Simulation summary

the [1-100]-tilt symmetric grain boundary on (11-28) in hcp-Zr was studied in PBEsol + Landauer transport (remark: the same calculation in r2SCAN missed its lab check; may include another fault beside the boundary; may depend on the cell's size), where its Sharvin-corrected specific resistance equals 2.99 fΩ m², its electron reflection coefficient R (mean) equals 65.4 % and its areal Landauer conductance equals 0.2186 ×10¹⁵ S/m².